## non-crystalline In–Ga–Zn oxide with [In]:[Ga]:[Zn] = 1:1:2, Zn atom (bonded to 4 O at 1.90 to 2.03 Å) (the lower in coupling of 2 such), pristine structure from quench run 8
r2SCAN results
remark: such values missed their lab check; a learned potential made the glass
quadrupole coupling C_Q of ⁶⁷Zn: -21.5 MHz
field-gradient asymmetry η: 0.65

## gaseous CuCl(N2), name: chloro(dinitrogen)copper
G0W0@ωB97X-D3(BJ)//ωB97X-D3(BJ) results
remark: not checked against measurements
binding energy of occupied level 1 (counted from the highest, with levels of like energy grouped): 9.9 eV
binding energy of occupied level 2 (counted from the highest, with levels of like energy grouped): 10.2 eV
binding energy of occupied level 3 (counted from the highest, with levels of like energy grouped): 11.2 eV
binding energy of occupied level 4 (counted from the highest, with levels of like energy grouped): 11.7 eV
binding energy of occupied level 5 (counted from the highest, with levels of like energy grouped): 12.0 eV
binding energy of occupied level 6 (counted from the highest, with levels of like energy grouped): 17.9 eV

## 2H-AlN, hafnium-scandium pair (Hf_Al–Sc_Al), lowest-energy configuration for each charge state
r2SCAN results
remark: not checked against measurements
relaxation volume (charge -1, Fermi level at the valence band top): 17.0 Å³
relaxation volume (charge -1, Fermi level at the conduction band bottom): 10.3 Å³
slope of the formation energy with tensile biaxial strain in the (001) plane (charge -1, Fermi level at the valence band top): -580 meV/%
slope of the formation energy with tensile strain under uniaxial stress along [100] (charge -1, Fermi level at the valence band top, minimum over orientations): -209 meV/%
slope of the formation energy with tensile strain under uniaxial stress along [100] (charge -1, Fermi level at the valence band top, maximum over orientations): -206 meV/%

## the aqueous oxidation of the Si-Si bond of SiF3-SiH2CH3 (a cluster model of carbon-doped silicon) by peracetic acid, 3 further explicit waters, etchant at 1 mol/L, multistep oxidation
ωB97M-V/C-PCM//B3LYP-D4 results
remark: this method missed its lab check; the change with temperature is unreliable
log10 of the Eyring rate per bond in s⁻¹ (80 °C, 1 mol/L of etchant): 1.3

## gallium vacancy near the interface of HfO2 with the (110) surface of GaAs, 3.3 Å into GaAs from interface 2, lower (110) face of GaAs against HfO2, site bonded to 4 As
HSE06 results
remark: one site in one model; a metastable level; a broken-symmetry spin state; this method missed its lab check
transition level above valence band of amorphous HfO2 (-1/-2): 3.47 eV
transition level below conduction band of amorphous HfO2 (-1/-2): 2.08 eV

## β-Si3N4(0001) functionalized with NH2 at 6.0/nm² and NH at 6.0/nm², band of the rock of NH2 bonded to Si (one mode per cell) at the reacting site after the step N-HfCl2(NH2)* + NH3 → N-HfCl(NH2)2* + HCl (earlier: HfCl4 binds at N-H and loses Cl as HCl, then NH3 replaces the grafted group's Cl with NH2, releasing HCl), computational cell 1.5 nm² in area
r²SCAN+rVV10 results
remark: not checked against measurements; the product may have lower forms; less sure, as it couples to atoms that were held
infrared intensity (per cell, field normal to the surface): 0.0 km/mol

## reaction Si2H6* → 2 SiH3* on Si-terminated CoSi2(111) precovered with 1.3 iPr-amd per nm², 1.49 nm² cell, iPr-amd: N,N'-diisopropylacetamidinate
r²SCAN+rVV10//rev-vdW-DF2 results
remark: not checked against measurements
reaction energy (each species adsorbed separately): -1.70 eV

## orthorhombic HfO2 (Pca2_1), substitutional strontium impurity at the hafnium site, charge -1, spin 1/2, about C1 symmetry, nucleus: Hf with 7 O at 2.02 to 2.27 Å, 4.0 Å from the atom with the most spin
DD-PBE0 on HSE06 geometries results
remark: this charge is never the stable one; the electron may be partly the host's own; the isotropic part lacks core polarization
isotropic ¹⁷⁷Hf hyperfine coupling a: 16.9 MHz
axial ¹⁷⁷Hf hyperfine coupling b (A∥ = a + 2b): 4.90 MHz

## amorphous gallium zinc oxide with an atomic Ga:Zn ratio of 1:5, Zn atom (bonded to 4 O; 3.56 Å from the defect) at interstitial H (charge -1; as H on metal; nearest metals Zn at 1.7 Å, Zn at 1.8 Å, Zn at 2.8 Å, Zn at 3.3 Å and Zn at 3.4 Å)
HSE06 on r²SCAN geometries results
remark: such values missed their lab check; a learned potential made the glass; usually not the lowest form at this charge
quadrupole coupling C_Q of ⁶⁷Zn: 26.4 MHz

## bilayer of GaSe-type GaInS2 (S-In-Ga-S from the bottom) on SnS2 sliding from AbC AccA to AbC BaaB stacking, stacking sequence read from the bottom up, capital letters denote anions, lattice-matched by strain
LDA results
remark: not checked against measurements
peak interlayer shear stress (out of AbC AccA stacking): 402 MPa

## MoS2, Mo primary knock-on atom (PKA), 2H stacking, CN = 6 (S), 150-atom cell, 0 K, cell parameters from r2SCAN+rVV10, launched in the [-0.32 1 -0.68 -0.47] direction, 16° off the nearest bond, miss distance 0.7 Å from the S atom 2.3 Å in front, one MD trajectory, 22.6 eV PKA
HSE06 on r²SCAN geometries results
remark: not checked against measurements
potential energy over the perfect crystal's (at the trajectory's highest frame): 19.72 eV

## the reaction HCOOH* → CHOH* + O* on Ru(10-15) precovered with 2.2 tmm per nm², 1.35 nm² cell, tmm: trimethylenemethane
harmonic transition-state theory on rev-vdW-DF2 results
remark: this method missed its lab check on clean surfaces' barriers; the layer has a lower arrangement that the search missed; counts from the reactant's rearranged layer; the search may have missed a lower arrangement of the layer; any barrier to entering the layer is left out
log10 of the reaction probability per collision from the gas (300 °C, if the layer doesn't block it): -0.4